{"compound": "Cl_O in a-Ga2O3", "system": "O site, d(Ga–O) = 1.81, 1.89, 1.90 Å in the defect-free cell", "method": "HSE06 (relaxed in HSE06)", "remark": "a learned potential made the glass; not checked against measurements; one site in one model; the ion has left its site, so it's more like an interstitial near a neutral vacancy", "transition level below conduction band (+1/-1) [eV]": 0.34}